Computed values

Crystal & Space group & Functional & Ideal switching field [MV/cm] & Ratio of the ideal switching field to the depolarizing field P/ε0 [%] \\
\hline
Li1 O7 Sb3 & Pc & a switching path (energies and Berry phases in r2SCAN+rVV10) & 5.5 & 3.11 \\